Calculated properties

Formula	Space group	System	Theory	Specific surface energy [J m-2]
ordered Sn0.75Ge0.25	P-4m2, tetragonal	(210) slab	r2SCAN+rVV10	0.8
Ta4GaSi	P4/mcc, tetragonal	(332) slab	r2SCAN meta-GGA	2.7
monoclinic Cu2GeS3	Cc	(010) surface	r2SCAN+rVV10	0.7
δ-Ni2Al3	-	(01-11) slab, spin polarisation off	r2SCAN meta-GGA	1.8